Calculated properties

We ran HSEsol on neutral Pt_Ag in PtAgCu6 intermetallic (space group P4/mmm) (32-atom cell) and found that its density of electronic states g(E) within roughly 0.4 eV on either side of the Fermi level is 0.190 states/eV per atom. When Co_Pd (site 4 of 5) in NbFePd14 intermetallic (space group P4/mmm) (1 in 28) is calculated with r²SCAN, the density of electronic states g(E) within roughly 0.4 eV on either side of the Fermi level is 0.816 states/eV per atom, the spin polarization ratio near the Fermi energy is -16.08 %, the net spin magnetization integrated over the cell is 11.56 μ_B and the maximum site-projected spin moment is 3.571 μ_B. We ran HSE on neutral Ni_Ge (9-fold site) in scandium nickel germanide Sc3Ni4Ge4 (space group Immm) (33-atom cell) (remark: doubtful: the average over energy may be far from the value at the Fermi level itself, and can even change the other way) and found that its density of electronic states g(E) within roughly 0.4 eV on either side of the Fermi level is 0.366 states/eV per atom. When Nb4Pt intermetallic (space group Fmmm) is calculated with rev-vdW-DF2, the density of electronic states g(E) within roughly 0.4 eV on either side of the Fermi level is 0.982 states/eV per atom. We ran r²SCAN on the titanium nitride Ti6N (space group C2/m) and found that its density of electronic states g(E) within roughly 0.4 eV on either side of the Fermi level is 0.824 states/eV per atom. When Y4As2SbBi (space group P2/m) is calculated with BEEF-vdW, the density of electronic states g(E) within roughly 0.4 eV on either side of the Fermi level is 0.175 states/eV per atom. When Mo substituting for W (site 2 of 2) in TaNbW2Se8 (space group P3m1) (1 in 8) is calculated with LDA (remark: doubtful: the cells may differ in a second way, such as a distortion that only some of them made, so their differences needn't come from the stated change), the density of electronic states g(E) within roughly 0.4 eV on either side of the Fermi level is 0.386 states/eV per atom. When Ti5MoCo4 intermetallic (space group P4/mmm) is calculated with HSE, the density of electronic states g(E) within roughly 0.4 eV on either side of the Fermi level is 0.700 states/eV per atom. When Zn_Ge (site 1 of 2) in nickel germanide Ni2Ge (space group P-62m) (1 in 9) is calculated with GGA-PBEsol, the density of electronic states g(E) within roughly 0.4 eV on either side of the Fermi level is 0.678 states/eV per atom. We ran r²SCAN on Sn_Mg in magnesium zirconium nitride MgZr2N3 (space group Pnma) (1 in 8) and found that its density of electronic states g(E) within roughly 0.4 eV on either side of the Fermi level is 0.173 states/eV per atom. We ran rMGGAC on neutral Ga_Pt (site 3 of 4) in Hf2Pt9Ga intermetallic (space group P4/mmm) (24-atom cell) and found that its density of electronic states g(E) within roughly 0.4 eV on either side of the Fermi level is 0.306 states/eV per atom. When the nickel silicide Ni8Si (space group I4/mmm) is calculated with GGA-PBEsol, the density of electronic states g(E) within roughly 0.4 eV on either side of the Fermi level is 1.359 states/eV per atom, the spin polarization ratio near the Fermi energy is -27.24 % and the maximum site-projected spin moment is 0.312 μ_B. We ran rVV10 on Be_Te in hexagonal GaTe (6.25% Be) and found that its density of electronic states g(E) within roughly 0.4 eV on either side of the Fermi level is 0.215 states/eV per atom. When W_Mo in Ta2MoPd intermetallic (space group P4/mmm) (1 in 8) is calculated with MS0, the density of electronic states g(E) within roughly 0.4 eV on either side of the Fermi level is 0.781 states/eV per atom. We ran WC on Sb_Sn (next to 3 Au and 3 Cu) in AuCu2Sn3 intermetallic (space group P63/mmc) (1 in 18) and found that its density of electronic states g(E) within roughly 0.4 eV on either side of the Fermi level is 0.322 states/eV per atom. When GaIn3As3P (space group P4/mmm) is calculated with MS1, the density of electronic states g(E) within roughly 0.4 eV on either side of the Fermi level is 0.490 states/eV per atom. When the cobalt boride CoB (space group Cmcm) is calculated with GGA-PBEsol, the density of electronic states g(E) within roughly 0.4 eV on either side of the Fermi level is 0.454 states/eV per atom, the Voigt–Reuss–Hill shear modulus is 157.5 GPa, the E_Hill is 406.3 GPa, the VRH Poisson's ratio is 0.290, the isotropic aggregate VP is 8.346 km s⁻¹ and the polycrystalline shear wave velocity is 4.542 km s⁻¹. We ran HSE on neutral In_Pd (next to 6 In and 3 U) in UPdIn intermetallic (space group P31m) (27-atom cell) and found that its density of electronic states g(E) within roughly 0.4 eV on either side of the Fermi level is 0.408 states/eV per atom, its spin polarization ratio near the Fermi energy is 10.84 %, its net spin magnetization integrated over the cell is 22.48 μ_B and its maximum site-projected spin moment is 2.204 μ_B. When neutral Ti_Zr in zirconium titanium nitride ZrTiN2 (space group I41/amd) (32-atom cell) is calculated with rVV10, the density of electronic states g(E) within roughly 0.4 eV on either side of the Fermi level is 0.451 states/eV per atom. When neutral Va_Pd (4-fold site) in strontium platinum palladium silicide Sr2PtPd3Si4 (space group C222) (30-atom cell) is calculated with SG4, the density of electronic states g(E) within roughly 0.4 eV on either side of the Fermi level is 0.479 states/eV per atom. When gamma-AlTi (space group P4/mmm) is calculated with optPBE-vdW, the density of electronic states g(E) within roughly 0.4 eV on either side of the Fermi level is 0.904 states/eV per atom. When neutral Va_Ni (11-fold site) in titanium nickel silicide TiNi5Si (space group P4/mmm) (28-atom cell) is calculated with r²SCAN, the density of electronic states g(E) within roughly 0.4 eV on either side of the Fermi level is 0.356 states/eV per atom. We ran optPBE-vdW on ScPdCu4 (space group F-43m) and found that its density of electronic states g(E) within roughly 0.4 eV on either side of the Fermi level is 0.547 states/eV per atom. When Ag3CuIn3 (space group P63/mmc) is calculated with optPBE-vdW (remark: doubtful), the density of electronic states g(E) within roughly 0.4 eV on either side of the Fermi level is 0.331 states/eV per atom.